First-principles data

[DFT-PBEsol] CoSi2 in Fm-3m, cubic, randomly distributed Ar_Co substitutional defects, 2.9 defects per 100 lattice sites, i.e. 9% of the Co sublattice (remark: many defects may have changed form on relaxing): typical nearest-neighbor distance d(Ar–Ar) = 4.93 angstrom, typical nearest-neighbor distance from Ar to Co = 3.40 angstrom, typical nearest-neighbor distance from Ar to Si = 2.56 angstrom, typical nearest-neighbor distance d(Co–Co) = 3.74 angstrom, typical nearest-neighbor distance from Co to Si = 2.23 angstrom, typical nearest-neighbor distance d(Si–Si) = 2.52 angstrom